Simulation summary

Calculations on an O atom (bonded to 3 In and 1 Zn; 3.83 Å from the defect) at an O vacancy (charge +2; the missing O was bonded to 2 In and 1 Ga; nearest metals In at 2.3 Å, In at 2.4 Å, Ga at 2.6 Å, Zn at 3.4 Å and Ga at 3.5 Å) in a-InGaZnO (In:Ga:Zn = 3:1:2) with HSE06 on r2SCAN geometries (remark: such values missed their lab check; a learned potential made the glass) yield a ¹⁷O quadrupolar coupling constant C_Q of 1.23 MHz.